KMg2ScO4 in P2/m
functional: HSE06
calculated least direct gap: 5.91 eV

In3GaSb4 in P-43m
functional: HSE06
calculated least direct gap: 0.40 eV
calculated band gap with spin-orbit coupling: 0.15 eV

Al3TaO7 in P-1
functional: HSE06
calculated least direct gap: 5.27 eV
calculated band gap with spin-orbit coupling: 5.19 eV

BiCuI4 in P4_122
functional: HSE06
calculated least direct gap: 2.30 eV
calculated band gap with spin-orbit coupling: 1.65 eV